Computed values

Calculations on Ge3N4 (space group P31c) with hybrid DFT (HSE06) yield a computed bandgap of 3.8 eV.
With hybrid DFT (HSE06), we obtain for TiSi₄C₅ (space group I4̄) a computed bandgap of 2.7 eV.
With hybrid DFT (HSE06), we obtain for Sn₂OF₂ (space group C2/m) a computed bandgap of 3.1 eV.
With HSEsol, we obtain for Sr₃BAsO₃ (space group P6₃/mmc) a computed bandgap of 2.7 eV.
Calculations on MoCd₄ (space group Im3̄m) with HISS yield a computed bandgap of 0.0 eV.
With hybrid DFT (HSE06), we obtain for ZrTaSi (space group P6̄2m) a computed bandgap of 0.0 eV.
Calculations on Fe₄HfSi₃ (space group P4/mmm) (biaxially strained by -3% in the (001) plane, cell otherwise fixed) with hybrid DFT (HSE06) (remark: doubtful) yield a computed bandgap of 0.5 eV.
Calculations on FrCs₃Br₄ (space group Cmmm) with hybrid DFT (HSE06) yield a computed bandgap of 5.3 eV.